DFT results

When LaOCl (P4/nmm) is calculated with revPBE, the electron band mass is 0.81 m_0.
We ran r2SCAN on tetragonal ZrO₂ (external pressure of 5 GPa) and found that its electron band mass is 0.81 m_0.
We ran PBE on InCu₇O₄ (C2/m) and found that its electron band mass is 0.20 m_0.
We ran PBE on Ba₃ZrSn₂O₉ (Cmmm) (-2.25% equibiaxial strain in (001), other strain components zero) and found that its electron band mass is 0.32 m_0.
When La₂MoO₆ (I4̄2m) is calculated with PBEsol+U (remark: doubtful), the electron band mass is 4.09 m_0.
We ran r²SCAN+D3(BJ)-ATM on ZrSn₃S₈ (R3̄m) and found that its electron band mass is 0.44 m_0.
We ran TASK on Y₂CdSe₄ (Fd3̄m) and found that its electron band mass is 0.23 m_0.
We ran r2SCAN on ZnS (P6₃mc) (-0.8% biaxial strain parallel to (0001)) and found that its electron band mass is 0.20 m_0. As measured, unstrained ZnS (hexagonal (C6v)) has an electron mass of 0.28 m_e (single crystal).
We ran PBEsol on β-SiC and found that its electron band mass is 0.29 m_0. When it is measured, the electron mass is 0.31 m_e (zincblende).
When CdInAlO₄ (R3m) (+1.6% biaxial strain parallel to (112̄0)) is calculated with revPBE+D3, the electron band mass is 0.22 m_0.
When GeBi₃SbTe₇ (P3m1) (uniaxial strain ∥ [112̄0]: -2.4%) is calculated with LDA (remark: doubtful: the gap is so narrow that the bands may be inverted), the electron band mass is 0.09 m_0.
We ran PBE+D3(BJ) on Cd₂ZnCl₆ (C2/m) (+0.8% biaxial strain parallel to (010)) and found that its electron band mass is 0.38 m_0.
We ran PBE on Sc₂AlN₃ (C2/m) (remark: doubtful) and found that its electron band mass is 0.31 m_0.
When NaLuTi₂O₆ (Amm2) (external pressure of 2.5 GPa) is calculated with r²SCAN+rVV10 (remark: doubtful: the k-points may have missed a band edge, or a crossing of bands), the electron band mass is 1.69 m_0.
We ran PBEsol on Al8AsP3Sb4 (R3m) (+2% uniaxial strain along [11-20]) (remark: doubtful: the gap is so narrow that the bands may be inverted) and found that its electron band mass is 0.15 m_0.
When TiSi2O6 (C2) (+2% biaxial strain in the (100) plane) is calculated with r2SCAN (remark: doubtful), the electron band mass is 5.41 m_0.